Computed values

At the HSE06 level, La3Pt3InGaSn in Pm (-1.5% biaxial strain in the (100) plane) shows a D(E) averaged from about 0.2 eV below to about 0.2 eV above EF of 0.529 states/eV per atom, a ΔE vs. the undeformed cell of 5.519 meV atom⁻¹ and a half-trace of the in-plane stress tensor (compression negative) of -2.597 GPa. According to r2SCAN, Ta4CrC4 in I4/m, No. 87 (remark: doubtful: a missing or small moment may come from starting with too little spin, or none) has a D(E) averaged from about 0.2 eV below to about 0.2 eV above EF of 0.323 states/eV per atom. According to r2SCAN+SOC, Hf5TaAg2 in P-4m2, No. 115 (+2.4% axial strain along [001] at fixed cross-section) has a D(E) averaged from about 0.2 eV below to about 0.2 eV above EF of 0.882 states/eV per atom. According to HSE06, Sc4SiTe3 in Pm-3m, No. 221 has a D(E) averaged from about 0.2 eV below to about 0.2 eV above EF of 0.294 states/eV per atom. According to MS-B86bl, In3AlAs4 in R-3m (remark: doubtful) has a D(E) averaged from about 0.2 eV below to about 0.2 eV above EF of 0.497 states/eV per atom. According to LDA, SrAg3Ga2 in P6/mmm, No. 191 has a D(E) averaged from about 0.2 eV below to about 0.2 eV above EF of 0.494 states/eV per atom. According to LDA, Ba5In in P4/mmm, No. 123 (+1% [100] uniaxial strain) has a D(E) averaged from about 0.2 eV below to about 0.2 eV above EF of 1.280 states/eV per atom. At the optB88-vdW level, Y3ScGeBiTe2 in Pm, No. 6 shows a D(E) averaged from about 0.2 eV below to about 0.2 eV above EF of 0.326 states/eV per atom. At the LDA level, NaCl-type GaTe shows a D(E) averaged from about 0.2 eV below to about 0.2 eV above EF of 0.375 states/eV per atom and a Fermi-surface average of vF of 12.09 10⁵ m/s. According to LDA, HfTaGe in P4/nmm, No. 129 has a D(E) averaged from about 0.2 eV below to about 0.2 eV above EF of 0.363 states/eV per atom. At the LDA level, Ir7Pd2 in P-62m, No. 189 (keeping the Ni7Pd2 lattice) shows a D(E) averaged from about 0.2 eV below to about 0.2 eV above EF of 0.944 states/eV per atom. At the LDA level, WRu3 in Imm2 shows a D(E) averaged from about 0.2 eV below to about 0.2 eV above EF of 0.827 states/eV per atom and a Fermi-surface average of vF of 4.794 10⁵ m/s. According to r2SCAN, CoAl6Ge2 in P-6, No. 174 (-4.5% [11-20] uniaxial strain) has a D(E) averaged from about 0.2 eV below to about 0.2 eV above EF of 0.351 states/eV per atom, a ΔE vs. the undeformed cell of 7.330 meV atom⁻¹ and a σ_uniaxial (tensile > 0) of -1.814 GPa. At the PBEsol level, Ni2Au2Sn3 in Amm2, No. 38 shows a D(E) averaged from about 0.2 eV below to about 0.2 eV above EF of 0.572 states/eV per atom, a Voigt–Reuss–Hill shear modulus of 24.27 GPa, an E_VRH of 67.39 GPa, a polycrystalline Poisson's ratio ν (Hill average) of 0.388, a longitudinal sound velocity vl (polycrystalline) of 3.466 km/s and a transverse wave speed cT in a polycrystalline solid of 1.483 km/s. At the TPSS level, Heusler MnCo2Si shows a D(E) averaged from about 0.2 eV below to about 0.2 eV above EF of 0.303 states/eV per atom, a Fermi-surface average of vF of 5.138 10⁵ m/s, a spin polarisation in the vicinity of the Fermi level of 99.99 % and a largest atomic spin magnetic moment of 2.933 μB. Experiment gives MnCo2Si (Fm-3m) an ordered moment of 3.6 μB (L21, for Mn). At the PBEsol level, B2Al2NP3 in P3m1, No. 156 (-1% [11-20] uniaxial strain) shows a D(E) averaged from about 0.2 eV below to about 0.2 eV above EF of 0.152 states/eV per atom, a ΔE vs. the undeformed cell of 0.973 meV atom⁻¹ and a σ_uniaxial (tensile > 0) of -2.304 GPa. At the LDA level, NbGeAs in P4/nmm, No. 129 shows a D(E) averaged from about 0.2 eV below to about 0.2 eV above EF of 0.326 states/eV per atom. At the PBEsol level, HfZn3Ga3 in R-3m shows a D(E) averaged from about 0.2 eV below to about 0.2 eV above EF of 0.275 states/eV per atom, a Voigt–Reuss–Hill shear modulus of 50.79 GPa, an E_VRH of 127.9 GPa, an elastic constant C11 of 188.4 GPa, an elastic constant C12 of 57.12 GPa and an elastic constant C13 of 39.49 GPa. According to LDA, TaS2 in R-3m, No. 166 has a D(E) averaged from about 0.2 eV below to about 0.2 eV above EF of 0.534 states/eV per atom. According to LDA, Ni4Au3 in I4/mmm has a D(E) averaged from about 0.2 eV below to about 0.2 eV above EF of 1.320 states/eV per atom, a spin polarisation in the vicinity of the Fermi level of -66.82 % and a largest atomic spin magnetic moment of 0.461 μB. According to LDA (VWN), MgZnSiAl2 in I4mm (+3% uniaxial strain along [110]) has a D(E) averaged from about 0.2 eV below to about 0.2 eV above EF of 0.333 states/eV per atom. According to TM, NbSb in P213, No. 198 has a D(E) averaged from about 0.2 eV below to about 0.2 eV above EF of 0.780 states/eV per atom. According to LAK, Ti in R-3m, No. 166 has a D(E) averaged from about 0.2 eV below to about 0.2 eV above EF of 0.999 states/eV per atom and a Fermi-surface average of vF of 3.060 10⁵ m/s. According to LDA, CoInAl2 in Cmcm, No. 63 has a D(E) averaged from about 0.2 eV below to about 0.2 eV above EF of 0.426 states/eV per atom. At the PBEsol level, TaMoIr2Co4 in Cmmm (-0.75% uniaxial strain along [001]) shows a D(E) averaged from about 0.2 eV below to about 0.2 eV above EF of 0.805 states/eV per atom, a spin polarisation in the vicinity of the Fermi level of 9.13 %, a largest atomic spin magnetic moment of 0.145 μB, a ΔE vs. the undeformed cell of 0.766 meV atom⁻¹ and a σ_uniaxial (tensile > 0) of -2.436 GPa. At the r2SCAN level, La2CoAg in R-3m, No. 166 shows a D(E) averaged from about 0.2 eV below to about 0.2 eV above EF of 0.467 states/eV per atom and an energy relative to the P21/m phase of 92.44 meV atom⁻¹. At the SCAN level, cubic Laves phase NbCr2 (at a pressure of 4.5 GPa) shows a D(E) averaged from about 0.2 eV below to about 0.2 eV above EF of 1.036 states/eV per atom. According to PBEsol, MnAlPb in P4/nmm, No. 129 has a D(E) averaged from about 0.2 eV below to about 0.2 eV above EF of 0.504 states/eV per atom, a spin polarisation in the vicinity of the Fermi level of 13.39 %, a Voigt–Reuss–Hill shear modulus of 48.11 GPa, an E_VRH of 120.0 GPa, an elastic constant C11 of 133.6 GPa and an elastic constant C12 of 65.44 GPa. According to HSE06, HfMn2Cu in P4/mmm, No. 123 has a D(E) averaged from about 0.2 eV below to about 0.2 eV above EF of 0.581 states/eV per atom, a spin polarisation in the vicinity of the Fermi level of -57.33 % and a largest atomic spin magnetic moment of 3.659 μB. According to OFR2, WOCl2 in C2/m, No. 12 has a D(E) averaged from about 0.2 eV below to about 0.2 eV above EF of 0.249 states/eV per atom. At the AM05 level, Sn2Se in P63/mmc, No. 194 (remark: doubtful) shows a D(E) averaged from about 0.2 eV below to about 0.2 eV above EF of 0.395 states/eV per atom. According to LDA, Mn2Zr2CSi2 in I4/mmm, No. 139 has a D(E) averaged from about 0.2 eV below to about 0.2 eV above EF of 0.703 states/eV per atom, a spin polarisation in the vicinity of the Fermi level of -21.81 %, a largest atomic spin magnetic moment of 0.596 μB, a magneto-crystalline anisotropy energy per atom (positive values indicate an easy axis) of -0.002 meV atom⁻¹, a magnetocrystalline anisotropy energy density (positive for an easy axis) of -0.024 MJ/m³ and an orbital moment m_orb of the most strongly magnetic element of 0.004 μB.